Simulation summary

At the r²SCAN level, monoclinic CNNbTi [Cm] ((001) plane strained biaxially by +0.75%) shows a length of lattice vector a of 13.60 Å, a cell length b of 3.106 Å, a lattice constant c of 6.167 Å, a density of 6.565 g/cc, a nearest-neighbor distance averaged over all atoms of 2.160 Å and a shortest Ti–neighbor distance in the first coordination shell of 2.118 Å.

At the GGA-PBE level, rhombohedral BInP2 [R3m] shows a length of lattice vector a of 3.687 Å, a lattice constant c of 37.74 Å, a density of 4.207 g/cc, a nearest-neighbor distance averaged over all atoms of 2.171 Å, a shortest In–neighbor distance in the first coordination shell of 2.446 Å and a d_max from In to its first coordination shell of 2.554 Å.